r2SCAN predicts that Sb5WZr10 (I422) has a plasma energy of 2.27 eV, a √⟨v_F²⟩ of 2.37 ×10⁵ m/s, a ρλ of 24.5 ×10⁻¹⁶ Ω m², a plasma frequency along the direction where it is lowest of 1.48 eV, a highest plasma frequency ωp in any direction of 3.33 eV and a ρ0λ along the best axis of 11.9 ×10⁻¹⁶ Ω m².
r2SCAN gives Ca2GaO6V (P21/c) a 4s orbital population per Ga atom (occupied states) of 0.5, a mean energy of the filled gallium 4s states measured from the valence band edge of -6.10 eV, a 4p orbital population per Ga atom (occupied states) of 0.7, a mean energy of the filled gallium 4p states measured from the valence band edge of -3.86 eV, a 3d orbital population per V atom (occupied states) of 2.9 and a mean energy of the filled vanadium 3d states measured from the valence band edge of -3.51 eV.